Computed values

| Compound | Case | Functional | Remark | ¹¹⁵In quadrupolar coupling constant C_Q [MHz] |
|---|---|---|---|---|
| amorphous In-Ga-Zn oxide (In:Ga:Zn = 10:1:1) | In atom (bonded to 5 O; 3.45 Å from the defect) at an O vacancy (charge +2; the missing O was bonded to 2 In and 1 Ga; nearest metals Ga at 2.1 Å, In at 2.4 Å, In at 2.4 Å, Zn at 2.9 Å and In at 3.5 Å) | LAK on r2SCAN geometries | such values missed their lab check, which had only other elements; a learned potential made the glass; the sign means little, as η is near 1 | -162 |